zinc-blende InP (F-43m), As on In's site, charge +1, 1 unpaired electron, no free-carrier scattering, 1e20 defects/cm³ by PBEsol (partly with r2SCAN force constants) + T-matrix and Boltzmann transport (remark: the same calculation in r2SCAN missed its lab check on dopants that give free carriers; the defect's scattering is probably a little low; leaves out scattering by the defect's spin or reorientation; from a small supercell, whose images affect the defect strongly) → lattice thermal conductivity at 300 K with a boundary scattering length of 20 nm 3.45 W/m·K, lattice thermal conductivity at 300 K with a boundary scattering length of 100 nm 6.82 W/m·K, lattice thermal conductivity at 300 K with a boundary scattering length of 1000 nm 11.8 W/m·K
the aqueous cleavage of the Sc-N bond of Sc(OH)2(H2O)-NHSc(OH)2(H2O) (a cluster model of ScN) by HF2⁻, 3 further explicit waters, etchant at 1 mol/L, a path on which the metal first binds the new group by PBE0-D3(BJ)/SMD//B3LYP-D4 (remark: this method missed its lab check; includes the metal's uptake of water; the metal may hold too few waters; forms with a further bridge, which can be much lower, were left out) → free energy of the product complex with respect to the isolated reactants at 25 °C -169.9 kJ/mol
an O vacancy with added 2 H near the interface of orthorhombic HfO2(100) on amorphous SiO2, 0.7 Å into the orthorhombic HfO2 from interface 1 by HISS (remark: one site in one model; a metastable level in HSE06; the passivant doesn't stay bonded at the defect; its depth differs with its charge; the same calculation in HSE06 missed its lab check) → Et − EV (+4/+3, o-HfO₂) 4.15 eV, Et − EV (+3/+2, o-HfO₂) 1.98 eV
gas-phase dissociative ionization e⁻ + Si(NMe2)2 → Si(NMe2) + NMe2⁺ (rearranged) + 2 e⁻ by ωB97M-V//ωB97X-D3(BJ) (remark: not checked against measurements) → thermochemical onset at 0 K 9.35 eV
monoclinic P21/c Hf₀.₅Zr₀.₅O₂ co-doped with Mg (6.25%) and Nb (12.5%) on the cation sublattice, stress-free, Hf₁₃Zr₁₃Nb₄Mg₂O₆₄ SQS supercell, one configuration by r2SCAN+rVV10 (remark: not checked against measurements) → smallest of the three pseudocubic lattice parameters 5.078 Å, intermediate pseudocubic lattice parameter 5.181 Å, longest pseudocubic lattice constant 5.255 Å
an O vacancy holding two H in amorphous Ga-Zn oxide (Ga:Zn = 1:5) by HSE06 (relaxed in HSE06) (remark: a learned potential made the glass; not checked against measurements) → standard deviation among sites of the energy per H to fill the vacancy from gaseous H₂, empty vacancy at q = 0, filled vacancy at q = 0, Fermi level at the conduction band edge 0.24 eV, standard deviation among sites of the energy per H to fill the vacancy from gaseous H₂, empty vacancy at q = +2, filled vacancy at q = 0, Fermi level at the conduction band edge 0.35 eV
interstitial Mo in amorphous SrTiO₃, total cell charge +2, mean over cells of the lowest-energy site by r²SCAN (remark: this method missed its lab check; a learned potential made the glass; charge or spin leaves the guest in some cells) → minimum interatomic distance to Mo 2.01 Å
gas-phase reaction Ir(hfac)(CO)₂ + N₂H₄ → Ir(NH₂NH)(CO)₂ + Hhfac, Hhfac: hexafluoroacetylacetone (enol), hfac: hexafluoroacetylacetonate by ωB97X-D3(BJ) → Ir-N distance (new bond, first product) 2.03 Å, BO_Mayer(Ir–N) of the new bond in product 1 1.27, charge on Ir in the first product from Hirshfeld population analysis 0.01 e, r(H–O) for the bond formed in the second product 0.99 Å, MBO of the newly formed H–O bond in product 2 0.88
reaction Ru(C6H6)(tmm)* → Ru(cyclo[CCHCHCHCHCH])(tmm)* + H* on Ru(0001) precovered with 10.1 H per nm², 1.59 nm² cell, tmm: trimethylenemethane by harmonic transition-state theory on rev-vdW-DF2 (remark: this method missed its lab check on clean surfaces' barriers; the barrier may be too high, as the path starts above the reactants' lowest state; the search may have missed a lower arrangement of the layer; may be too fast, as any rise to the separated fragments isn't counted) → log10(kf/s⁻¹) at 200 °C 6.3, log10(kf/s⁻¹) at 300 °C 7.4, log10(kf/s⁻¹) at 400 °C 8.2
tetragonal (P42/nmc) HfO2 with La on 6.25% of the cation sites and compensating vacancies on 1.56% of the O sites, clamped to the polar phase's (111) plane at 0% biaxial strain, in its own lowest orientation, one quasi-random Hf30La2O63 cell by GGA-PBEsol (remark: the same calculation in r2SCAN+rVV10 missed its lab check; the tetragonal cell is distorted, and is tetragonal only on average) → relative energy with respect to the ferroelectric Pca2_1 film 25.4 meV per formula unit
amorphous indium gallium zinc oxide with an atomic ratio of In:Ga:Zn = 1:2:1, Ga atom (bonded to 4 O; 3.66 Å from the defect) at an O vacancy (charge 0; the missing O was bonded to 2 Ga and 1 Zn; nearest metals Ga at 1.6 Å, Ga at 1.9 Å, Zn at 2.6 Å, Ga at 3.0 Å and Ga at 3.1 Å) by HSE06 on r2SCAN geometries (remark: such values missed their lab check; a learned potential made the glass) → quadrupole interaction constant C_Q of the ⁷¹Ga nucleus -20.1 MHz
zinc-blende gallium monoarsenide (#216), pair made of a Ga antisite on the As site and Cu substituting for Ga, ground-state structure at each charge state q by DD-r2SCAN → minimum principal component of the elastic dipole tensor, charge state -2, Fermi level at the valence band maximum (positive for expansion) -8.7 eV, median eigenvalue of Pij for q = -2 and EF = Ev (positive = lattice expansion) 4.5 eV, largest principal value of the elastic dipole tensor in charge state -2 with the Fermi level at the VBM (positive for lattice expansion) 4.5 eV
Al(C2H5)(dmap) adsorbed on Al/Cu-terminated η2-CuAl(001) (axes b < c < a), dmap: 1-dimethylamino-2-propoxide by rev-vdW-DF2 → shortest Al(adsorbate)–Al(surface) bond length 2.56 Å, d(O_ads–Al_surf), shortest 1.90 Å, d_Al–C of the adsorbed species 2.00 Å, maximum C–C bond distance in the adsorbate 1.54 Å, d_Al–O of the adsorbed species 1.88 Å, d_C–O of the adsorbed species 1.45 Å
Sc-doped tetragonal (P42/nmc) ZrO₂ with Sc on 12.5% of cation sites and compensating vacancies on 3.12% of O sites, coherent with the (001) plane of the polar phase at -2% biaxial strain, in its own most stable orientation, one SQS supercell (Zr₂₈Sc₄O₆₂) by r2SCAN+rVV10 → crystal volume per cation-sublattice site 32.89 Å3, in-plane film stress, averaged over the two in-plane directions (tensile > 0) -3.4 GPa
RuTi (#221), vacancy-mediated migration of Cd, Ru-site substitutional–vacancy pair, vacancy also on the Ru site by r²SCAN (remark: not checked against measurements) → solute–vacancy binding enthalpy at 0 K (positive when the pair is bound) 0.11 eV
fluorinated monoclinic HfO2(001), with 7.6 bridging F per nm², then modified (added HF: 0.9 per nm²), recoil ejection of HfF3 from the surface, E_kick = 11.89 eV away from the surface along its normal, on HfF₃ as a whole incl. bridging ligands, single run, 4 Hf-O and 2 F-Hf anchoring bonds, Hf 1.74 Å below the topmost atom, 1.06 nm² cell, 0 K, fragment tracked as kicked atoms with attached ligands, dissociated ones removed by r2SCAN molecular dynamics (remark: may be off, as the trajectory didn't conserve energy well) → E⊥ of the departing fragment at 17.8 fs 9.97 eV, E⊥ of the departing fragment at 35.8 fs 7.76 eV, E⊥ of the departing fragment at 56.8 fs 5.80 eV, E⊥ of the departing fragment at 82.3 fs 3.74 eV, E⊥ of the departing fragment at 113.8 fs 2.28 eV, E⊥ of the departing fragment at 157.3 fs 1.27 eV
elemental silicon-I, pair made of interstitial Cr and a substitutional Ga impurity, charge +1, spin 2, about Cs symmetry, nucleus: Cr with 1 Ga at 2.46 Å and 9 Si at 2.52 to 2.82 Å, part of the defect and with the most spin by HSE (remark: transition-metal guests' couplings missed their lab check; the orbital term is left out, and may be large) → A_iso(⁵³Cr) 17.7 MHz, anisotropic hyperfine constant b of ⁵³Cr (A∥ = a + 2b) -3.17 MHz
wurtzite BeO (P63mc), B on O's site, charge -3, no free-carrier scattering, 1e20 defects/cm³, averaged over directions by r2SCAN + T-matrix and Boltzmann transport (remark: this method missed its lab check on dopants that give free carriers; the defect's scattering is probably a little low) → decrease in the lattice contribution to the thermal conductivity at 300 K 62 %, defect-induced thermal resistivity at 300 K 4.5 m K/kW
NiSi2 (Fm-3m), added Ge atom, having taken the site of one Si, which it pushed off by r²SCAN (remark: the real crystal may never be dilute in its defects) → Δr(Ge, nearest ideal Si site) 0.20 Å
zinc-blende gallium monophosphide, Zr substituting for Ga, M_tot = 0 μ_B at q = +1, M_tot = 1 μ_B at q = 0 by r²SCAN (remark: from an extrapolated curve; such barriers missed their lab check, and real ones can be far lower) → ΔEb for electron capture, q = +1 (classical, from potential energy curves along the configuration coordinate) 1.24 eV
reaction Ru(Me-amd)2(CO)2* → Ru(CH3NC(CH3)NCH2)(Me-amd)(CO)2* + H* on Al-terminated RuAl(100) precovered with 22.3 Ru per nm², 1.61 nm² cell, Me-amd: N,N'-dimethylacetamidinate by harmonic transition-state theory on r2SCAN+rVV10//rev-vdW-DF2 (remark: the same calculation in rev-vdW-DF2 missed its lab check on clean surfaces' barriers; may include the slab's own magnetism; the search may have missed a lower arrangement of the layer; may be too fast, as any rise to the separated fragments isn't counted) → log10 γ at 300 °C, γ = reaction probability per gas-surface collision 0.0
Si₃N₄ on the polar planes of Al₀.₂₅Ga₀.₇₅N, N atom (bonded to 2 Si at 1.72 to 1.76 Å and 1 Ga at 1.97 Å; 0.0 Å from the defect's centre; 1.3 Å into the amorphous Si3N4 from the interface at the metal face (0001) of Al0.25Ga0.75N) at an N dangling bond (backed by two Si and one Ga) (charge +1; 1.3 Å into the amorphous Si3N4 from the interface at the metal face (0001) of Al0.25Ga0.75N) in a stack by HSE06 ΔSCF (remark: atoms' shifts narrowly missed their lab check; one small model of the interface; includes a wider rearrangement of the stack) → EB(N 1s, with defect) − EB(N 1s, same atom without defect) -1.02 eV
amorphous indium gallium zinc oxide with an atomic ratio of In:Ga:Zn = 2:1:2, O atom (bonded to 2 In and 1 Zn at 1.95 to 2.13 Å), sample 7, generated by quenching, no defect introduced by LAK on r2SCAN geometries (remark: such values missed their lab check; a learned potential made the glass) → ¹⁷O quadrupole coupling constant (C_Q) 3.11 MHz
borophosphosilicate glass with a 3:2:14 molar ratio of boron to phosphorus to silicon (model composition Si₂₈B₆P₄O₇₅), reaction B-O + HBr → B-Br + H-O of one molecule with one B-O bond, average of 3 typical bonds by r2SCAN+rVV10 (remark: barely checked against measurements; the glass is a bond-switching model; probably about 0.2 eV too low, to judge by coupled cluster on molecules; at some sites the attacked bond doesn't fully break; at some sites a higher saddle may lie on the way) → energy of the transition state with respect to the separated reactants (free molecule and glass) 1.40 eV, reaction barrier measured from the molecule's most stable state beside the bond 1.39 eV